Computed values

Formula & Case & Functional & Remark & Intensity-weighted band centre (harmonic) [cm^-1] & Harmonic frequency with H replaced by D [cm^-1] \\
\hline
α-cristobalite SiO2(101) surface with 4.9 single silanol groups per nm² & band of the symmetric N-C stretch of CH3 bonded to N (3 modes per cell) at the reacting site after the step Hf-O-H* + Hf(NMe2)4 → Hf-O-Hf(NMe2)3* + HNMe2 (earlier: HfCl4 binds at O-H and loses Cl as HCl, then H2O replaces the grafted group's Cl with OH, releasing HCl (three times)), cell area 1.6 nm² & r²SCAN+rVV10 & such values missed their lab check in r2SCAN+rVV10; the product may have lower forms & 979 & 843 \\